Calculated properties

LDA gives In replacing Cd (InCd) (site 1 of 5) in Cd5ZnS6 [Pm, monoclinic] (1 in every 20 substituted) (remark: doubtful: it includes the strain energy of another functional's geometry) a substitution energy of 0.78 eV.

PET-OMat-S (machine-learned potential) predicts that Ge replacing Si (GeSi) in Cu2FeSiS4 [Pmn21, orthorhombic] (1 in every 4 substituted) has a substitution energy of 0.73 eV.

PBEsol predicts that Bi replacing Hg (BiHg) in CdHgSTe [I212121, orthorhombic] (1 in every 8 substituted) has a substitution energy of 0.83 eV.

PET-MAD-S 1.6 (machine-learned potential) predicts that Hf replacing Nb (HfNb) in NbCu2 [P6/mmm, hexagonal] (1 in every 12 substituted) has a substitution energy of -0.37 eV.

HSE06 predicts that In replacing Ti (InTi) in NiAs-type TiS (1 in every 18 substituted) has a substitution energy of 4.39 eV.

r2SCAN predicts that Ni substituting for Si (3-fold site) in LaPtSi2 [C2/c] (1 in 16) has a substitution energy of 0.79 eV.

SOGGA predicts that Zr replacing La (ZrLa) in MgLaPd2Ga [I-4m2, tetragonal] (1 in every 5 substituted) (remark: doubtful: it includes the strain energy of another functional's geometry) has a substitution energy of 1.02 eV.

HSE06 predicts that Ta replacing Pt (TaPt) in fluorite-type PtSn2 (1 in every 8 substituted) (remark: doubtful) has a substitution energy of 3.13 eV.